DFT results

compound	symmetry	case	functional	result
MgSiO3 orthopyroxene	-	interstitial Cl	the study of a defect (r2SCAN, against HSE06's band edges)	ΔH_f of the defect at E_F = E_VBM + E_g/2 in its most favorable growth limit 4.97 eV; formation energy of interstitial Cl at mid-gap, referenced to elemental Cl 3.77 eV
trirutile Ta2ZnO6	-	interstitial Ru	the study of a defect (r2SCAN, against HSE06's band edges)	ΔH_f of the defect at E_F = E_VBM + E_g/2 in its most favorable growth limit 1.57 eV; formation energy of interstitial Ru at mid-gap, referenced to elemental Ru 1.57 eV
ScInTe3	Pnma	interstitial H	the study of a defect (r2SCAN, against HSE06's band edges)	ΔH_f of the defect at E_F = E_VBM + E_g/2 in its most favorable growth limit 1.86 eV
Cu3TaSe2S2	F-43m	Hf on Ta's site	the study of a defect (r2SCAN, against HSE06's band edges)	ΔH_f of the defect at E_F = E_VBM + E_g/2 in its most favorable growth limit 0.33 eV
sulvanite-type Cu3TaS4	P-43m	P on S's site	the study of a defect (r2SCAN, against HSE06's band edges)	ΔH_f of the defect at E_F = E_VBM + E_g/2 in its most favorable growth limit 0.95 eV
W2BiSe3SBr2Cl	C2	As substituting for Se	the study of a defect (r2SCAN+rVV10, against HSE06's band edges)	ΔH_f of the defect at E_F = E_VBM + E_g/2 in its most favorable growth limit 0.43 eV
HfCdCu2S4	I-4	P substituting for S	the study of a defect (r2SCAN, against HSE06's band edges)	ΔH_f of the defect at E_F = E_VBM + E_g/2 in its most favorable growth limit 1.55 eV
TiGeO4	P2/c	interstitial F	the study of a defect (r2SCAN, against HSE06's band edges)	ΔH_f of the defect at E_F = E_VBM + E_g/2 in its most favorable growth limit 3.93 eV; formation energy of interstitial F at mid-gap, referenced to elemental F 1.24 eV
AlMgSbTe	Pca2_1	Zn substituting for Al	the study of a defect (r2SCAN+rVV10, against HSE06's band edges, with one trapped carrier's self-interaction removed)	ΔH_f of the defect at E_F = E_VBM + E_g/2 in its most favorable growth limit 0.00 eV
UTl4O5	I4/m	N substituting for O	the study of a defect (r2SCAN, against HSE06's band edges)	ΔH_f of the defect at E_F = E_VBM + E_g/2 in its most favorable growth limit 2.93 eV
CuAlI4	P-42c	interstitial H	the study of a defect (r2SCAN, against HSE06's band edges)	ΔH_f of the defect at E_F = E_VBM + E_g/2 in its most favorable growth limit 1.65 eV
SrO2	I4/mmm	N on O's site	the study of a defect (r2SCAN, against HSE06's band edges)	ΔH_f of the defect at E_F = E_VBM + E_g/2 in its most favorable growth limit 2.78 eV